Computed values

1. monoclinic Co3CuNi (Cm, #8): r2SCAN meta-GGA D(E) averaged from about 0.4 eV below to about 0.4 eV above E_F 0.805 states/eV per atom, spin polarization near the Fermi level -66.72 %, G_VRH 84.89 GPa, Young's modulus (Voigt–Reuss–Hill average) 223.3 GPa, highest spin moment of any atom 1.972 Bohr magnetons, ΔH_mix relative to Co4Ni (I4/m) and Cu4Ni (I4/m) 65.36 meV/atom
2. Zr4IrPt7Ag4 (C2), far pair: MS-B86bl D(E) averaged from about 0.4 eV below to about 0.4 eV above E_F 0.371 states/eV per atom
3. Y5Ga2Ge2 (Cm): r2SCAN+D3(BJ)-ATM D(E) averaged from about 0.4 eV below to about 0.4 eV above E_F 0.635 states/eV per atom, ΔH_mix relative to Y5Ga4 (C2/m) and Y5Ge4 (C2/m) -22.47 meV/atom
4. tetragonal CaInNY2 (P4/mmm, #123), point defect Hf_Ca, dopant: Hf, 25%: TASK D(E) averaged from about 0.4 eV below to about 0.4 eV above E_F 0.285 states/eV per atom
5. monoclinic Ga4InP2Sb3 (Cm, #8), point defect Pb_Ga (next to 1 P and 3 Sb), 1/12 substitution: DFT-LDA D(E) averaged from about 0.4 eV below to about 0.4 eV above E_F 0.152 states/eV per atom
6. anti-rutile NTi2, point defect Sr_Ti, 1/16 substitution: DFT (PBEsol) D(E) averaged from about 0.4 eV below to about 0.4 eV above E_F 0.601 states/eV per atom
7. tetragonal In5RhSc (P4/mmm, #123): DFT (PBEsol) D(E) averaged from about 0.4 eV below to about 0.4 eV above E_F 0.353 states/eV per atom
8. cubic In2NSc6 (Fm-3m, #225), neutral point defect H_i, supercell size: 36 atoms: AM05 D(E) averaged from about 0.4 eV below to about 0.4 eV above E_F 0.911 states/eV per atom
9. CrNi6Sn (P4/mmm): r2SCAN+rVV10 D(E) averaged from about 0.4 eV below to about 0.4 eV above E_F 1.014 states/eV per atom, spin polarization near the Fermi level 37.17 %, highest spin moment of any atom 2.417 Bohr magnetons
10. trigonal LiNaNiO2 (P3m1, #156): DFT (PBEsol) D(E) averaged from about 0.4 eV below to about 0.4 eV above E_F 0.411 states/eV per atom, spin polarization near the Fermi level -83.60 %, highest spin moment of any atom 1.456 Bohr magnetons
11. tetragonal Ag2CuInS4 (I-4, #82), neutral point defect V_Ag (site 2 of 2), supercell size: 32 atoms: DFT (PBEsol) D(E) averaged from about 0.4 eV below to about 0.4 eV above E_F 0.664 states/eV per atom
12. WP2 (C2/m): r2SCAN-L D(E) averaged from about 0.4 eV below to about 0.4 eV above E_F 0.331 states/eV per atom
13. CaRuPd2Ga4 (R-3m), Sr substituting for Ca, 1 in 4: r2SCAN+SOC D(E) averaged from about 0.4 eV below to about 0.4 eV above E_F 0.387 states/eV per atom
14. hexagonal LaSiZn (P6_3/mmc, #194), neutral point defect V_Zn, supercell size: 24 atoms: r2SCAN meta-GGA D(E) averaged from about 0.4 eV below to about 0.4 eV above E_F 0.599 states/eV per atom
15. Ti4CdAg (Pmmn): r2SCAN meta-GGA D(E) averaged from about 0.4 eV below to about 0.4 eV above E_F 0.780 states/eV per atom
16. orthorhombic CoFe2Ni3 (Cmmm, #65): r2SCAN meta-GGA D(E) averaged from about 0.4 eV below to about 0.4 eV above E_F 0.555 states/eV per atom, spin polarization near the Fermi level -53.56 %, highest spin moment of any atom 3.055 Bohr magnetons
17. trigonal Co5Rh3Ru2 (P3m1, #156): optB86b-vdW D(E) averaged from about 0.4 eV below to about 0.4 eV above E_F 1.254 states/eV per atom, spin polarization near the Fermi level -11.31 %, highest spin moment of any atom 1.733 Bohr magnetons
18. C15 TaV2, point defect Zr_V, 1/16 substitution: SG4 D(E) averaged from about 0.4 eV below to about 0.4 eV above E_F 1.183 states/eV per atom
19. hexagonal PTeY2 (P6_3/mmc, #194), point defect Ta_Y, 1/16 substitution: DFT (PBEsol) D(E) averaged from about 0.4 eV below to about 0.4 eV above E_F 0.377 states/eV per atom
20. monoclinic C3N3Nb2Zr4 (C2/m, #12), neutral point defect V_C (site 2 of 2), supercell size: 36 atoms: r2SCAN meta-GGA D(E) averaged from about 0.4 eV below to about 0.4 eV above E_F 0.288 states/eV per atom
21. monoclinic Ge2Se6Te (C2/m, #12): DFT-LDA D(E) averaged from about 0.4 eV below to about 0.4 eV above E_F 0.244 states/eV per atom
22. tetragonal TiZn4Zr5 (P4/mmm, #123): vdW-DF3-opt1 D(E) averaged from about 0.4 eV below to about 0.4 eV above E_F 0.865 states/eV per atom
23. YPtPdIn (P63mc), neutral Pd vacancy, 32-atom cell: DFT (PBEsol) D(E) averaged from about 0.4 eV below to about 0.4 eV above E_F 0.549 states/eV per atom
24. tetragonal CuFePt6 (P4/mmm, #123), point defect Co_Fe, 1/4 substitution: r2SCAN+rVV10 D(E) averaged from about 0.4 eV below to about 0.4 eV above E_F 0.774 states/eV per atom, spin polarization near the Fermi level -5.57 %, total spin moment m_s of the cell 16.87 Bohr magnetons, highest spin moment of any atom 3.548 Bohr magnetons
25. monoclinic In9Rh2 (P2_1/c, #14), point defect Co_Rh, 1/8 substitution: DFT (PBEsol) D(E) averaged from about 0.4 eV below to about 0.4 eV above E_F 0.355 states/eV per atom
26. YMnPt6 (P4/mmm): HSE06 hybrid DFT D(E) averaged from about 0.4 eV below to about 0.4 eV above E_F 0.495 states/eV per atom, spin polarization near the Fermi level -2.46 %, highest spin moment of any atom 4.402 Bohr magnetons
27. tetragonal Ag2CuMg (I-4m2, #119), neutral point defect H_i, supercell size: 36 atoms: r2SCAN meta-GGA D(E) averaged from about 0.4 eV below to about 0.4 eV above E_F 0.265 states/eV per atom
28. V2Pt9Zn (P4/mmm), neutral Zn vacancy, 48-atom cell: r2SCAN+D3(BJ)-ATM D(E) averaged from about 0.4 eV below to about 0.4 eV above E_F 0.813 states/eV per atom, spin polarization near the Fermi level 33.31 %, total spin moment m_s of the cell 6.881 Bohr magnetons, highest spin moment of any atom 1.361 Bohr magnetons
29. hexagonal As4Rh6Sc (P-6m2, #187), neutral point defect V_As (9-fold site), supercell size: 33 atoms: HSE03 (remark: doubtful: the average over energy may be far from the value at the Fermi level itself, and can even change the other way) D(E) averaged from about 0.4 eV below to about 0.4 eV above E_F 0.404 states/eV per atom
30. monoclinic AuCuV10 (C2/m, #12): HISS+SOC D(E) averaged from about 0.4 eV below to about 0.4 eV above E_F 0.595 states/eV per atom
31. orthorhombic As3SSc4 (Cmmm, #65), point defect Lu_Sc (next to 4 As and 2 S), 1/16 substitution: DFT (PBEsol) D(E) averaged from about 0.4 eV below to about 0.4 eV above E_F 0.254 states/eV per atom
32. monoclinic Br6MgSc2 (C2/m, #12), neutral point defect V_Sc, supercell size: 27 atoms: r2SCAN+rVV10 D(E) averaged from about 0.4 eV below to about 0.4 eV above E_F 0.441 states/eV per atom